First-principles data

With vdW-DF-cx, we obtain for a neutral P-on-Ge antisite (P(Ge)) in CaRh2GeP (I4mm) (25-atom supercell) a D(E) averaged from about 0.4 eV below to about 0.4 eV above E_F of 0.529 states/eV per atom.
Calculations on a neutral Bi-on-Mg antisite (Bi(Mg)) in MgBi2 (C2/m) (36-atom supercell) with r2SCAN (remark: doubtful: the cells may differ in a second way, such as a distortion that only some of them made, so their differences needn't come from the stated change) yield a D(E) averaged from about 0.4 eV below to about 0.4 eV above E_F of 0.417 states/eV per atom.
Calculations on Ta4CoIr3Ge4 (R3m) with optPBE-vdW (remark: doubtful: the average over energy may be far from the value at the Fermi level itself, and can even change the other way) yield a D(E) averaged from about 0.4 eV below to about 0.4 eV above E_F of 0.479 states/eV per atom.
Calculations on Ti3AlB4 (Pmmm) with optB88-vdW yield a D(E) averaged from about 0.4 eV below to about 0.4 eV above E_F of 0.458 states/eV per atom.
With TM, we obtain for Na substituting for Ca (Na(Ca)) in CaIn2Ge2 (P-3m1) (1-in-6 replacement) a D(E) averaged from about 0.4 eV below to about 0.4 eV above E_F of 0.165 states/eV per atom.
Calculations on Sb substituting for Te (Sb(Te)) (site 2 of 4) in TaWS2Te2 (P3m1) (1-in-12 replacement) with HSE06+D3(BJ) (remark: doubtful: the average over energy may be far from the value at the Fermi level itself, and can even change the other way) yield a D(E) averaged from about 0.4 eV below to about 0.4 eV above E_F of 0.334 states/eV per atom.
Calculations on the neutral N interstitial (N(i)) in Hf3Rh2NiGa2Al (Cm) (27-atom supercell) with SG4 yield a D(E) averaged from about 0.4 eV below to about 0.4 eV above E_F of 0.484 states/eV per atom.
With WC, we obtain for Sn substituting for Bi (Sn(Bi)) in Cs3Bi2 (C2/c) (25% Sn doping) a D(E) averaged from about 0.4 eV below to about 0.4 eV above E_F of 0.819 states/eV per atom.
Calculations on Ga substituting for Ge (Ga(Ge)) in CaScCu2Ge2 (P-3m1) (25% Ga doping) with HSE06 yield a D(E) averaged from about 0.4 eV below to about 0.4 eV above E_F of 0.292 states/eV per atom.
With r2SCAN, we obtain for Hf substituting for Zr (8-fold site) in Co2Zr3Si4 (C2/m) (11.1% Hf) a D(E) averaged from about 0.4 eV below to about 0.4 eV above E_F of 0.565 states/eV per atom.
Calculations on CaLa2CSn (P4/mmm) with r²SCAN+SOC yield a D(E) averaged from about 0.4 eV below to about 0.4 eV above E_F of 0.280 states/eV per atom.
Calculations on WGeSi (Fmm2) with HSE06 yield a D(E) averaged from about 0.4 eV below to about 0.4 eV above E_F of 0.104 states/eV per atom.